First-principles data

Calculations on luzonite AlGa3As4 in P-43m with GFN1-xTB (tight binding) yield an energy of mixing from AlAs and GaAs in the F-43m structure of -22.85 meV/atom.